## aqueous-phase [VO(C6H5O7)(H2O)2]−, distorted octahedral, doublet, ligand bound by 1 alcohol O and 2 carboxyl O, protonated at carboxyl O; ligand, in any protonation state: citrate
ωB97M-V/SMD//B3LYP-D4 with no outer waters results
V partial atomic charge (IAO): 1.41 e
IAO-based charge of coordinated citrate: -2.13 e
partial charge of the oxo oxygen in the intrinsic atomic orbital basis: -0.60 e
mean IAO charge of the aqua ligands: 0.16 e
partial charge on the most positive H atom from intrinsic atomic orbital analysis: 0.440 e
net spin population (α − β) on V: 1.10